Computed values

When Ti-doped monoclinic ZrO2 (P21/c) with 6.25% of cation sites substituted (epitaxially strained to the (001) plane of the polar phase at +1% biaxial strain, in its own lowest-energy orientation, single Zr30Ti2O64 SQS) is calculated with DFT (PBEsol) (remark: not checked against measurements), the tr(ε^S)/3 (static, relative) is 22.8, the static relative permittivity perpendicular to the film plane, strain held fixed, long axis along the normal and twofold axis lying in the plane is 18.3, the ⟨ε_∞⟩ is 5.46, the lowest principal low-frequency permittivity at constant strain, electronic plus ionic is 17.9, the intermediate principal value of the clamped static dielectric tensor is 24.8 and the largest principal static dielectric constant at fixed strain is 25.7.
We ran r²SCAN+rVV10 on the etch step (*Ge)2(*GeH)GeF + HF(g) → (*Ge)(*GeH)GeF2 + *GeH (HF breaking the Ge-Ge back bond) on hydrogen-passivated Ge(100)-2×1 surface with one hydrogen atom on each dimer atom (simulation cell of 1.28 nm²) and found that its Ge-F distance at the transition state (a bond that the reaction forms) is 2.01 Å, its Ge-H distance at the transition state (a bond that the reaction forms) is 1.87 Å, its fluorine–hydrogen separation in the transition state for the bond that breaks is 1.12 Å, its TS bond distance of the Ge–Ge bond cleaved in the reaction is 3.03 Å and its lower bound on the wavenumber of the unstable (imaginary) mode at the TS is 535 cm^-1.
When the Si vacancy on Si-terminated fluorite CoSi2(111) (without reconstruction, thermodynamically most stable termination) is calculated with r2SCAN meta-GGA (remark: not checked against measurements; this ideal face wouldn't be stable in equilibrium), the magnitude of the imaginary barrier frequency is 3.7 THz.
We ran LAK on r²SCAN geometries on a Zn atom (bonded to 6 O; 2.67 Å from the defect) at an O vacancy holding two H (charge +2; as one H on metal and a hydroxyl; the missing O was bonded to 3 In and 1 Ga; nearest metals Ga at 1.8 Å, In at 2.3 Å, In at 2.5 Å, In at 2.5 Å and Ga at 3.6 Å) in amorphous oxide with a metal composition of In:Ga:Zn = 2:1:2 (remark: such values missed their lab check; a learned potential made the glass) and found that its zinc-67 quadrupolar coupling C_Q is 16.0 MHz.
We ran HSE06 hybrid DFT on N-site C in beta-Si3N4 (N site in a shell of 3 Si, mean radius 1.74 Å, charge states 0 and -1 with net moments of 1 μB and 0 μB respectively, the 0 state being metastable) (remark: such values missed their lab check) and found that its Franck–Condon energy E_FC in final charge state 0, from the ground-state geometry of initial charge state -1 is 0.78 eV, its Huang-Rhys parameter for charge state 0, from the relaxed geometry of charge state -1 is 9.2, its effective vibrational energy ħΩ of the charge 0 state along the 0/-1 configuration coordinate is 75 meV, its Franck–Condon energy E_FC in final charge state -1, from the ground-state geometry of initial charge state 0 is 0.81 eV, its Huang-Rhys parameter for charge state -1, from the relaxed geometry of charge state 0 is 9.2 and its effective vibrational energy ħΩ of the charge -1 state along the 0/-1 configuration coordinate is 80 meV.
We ran r2SCAN meta-GGA on Ta2OsB2 (space group P4/mnc, no. 128) (at the r2SCAN equilibrium geometry) and found that its Sharvin conductance per unit area through the (001) plane is 0.430 ×10¹⁵ S/m², its Sharvin conductance per unit area through the (100) plane is 0.415 ×10¹⁵ S/m², its Sharvin conductance per unit area through the (110) plane is 0.407 ×10¹⁵ S/m², its Sharvin conductance per unit area through the (101) plane is 0.430 ×10¹⁵ S/m² and its Sharvin conductance per unit area through the (111) plane is 0.427 ×10¹⁵ S/m².
When the [SnCl6]²⁻ anion in water (singlet state, octahedral geometry) is calculated with ωB97M-V/SMD//B3LYP-D4 with no outer waters, the IAO-derived charge on the tin atom is 1.26 e and the mean IAO ligand charge ⟨q(Cl)⟩ is -0.54 e.
We ran r²SCAN on r²SCAN+rVV10 geometries on the adsorbed product of the step O-H* + (O)2WF4* → (O)3WF3* + HF (earlier: WF6 binds at O-H and loses F as HF, then the grafted group loses F as HF to another O-H) on amorphous SiO2 with a surface OH density of 4.1 nm⁻² (coverage = 0.69/nm2) (remark: one small patch, and a learned potential made the glass; the surface is metastable, as it has a lower form; the product may have lower forms) and found that its E_vac(with adsorbate) − E_vac(without adsorbate) is 0.37 eV.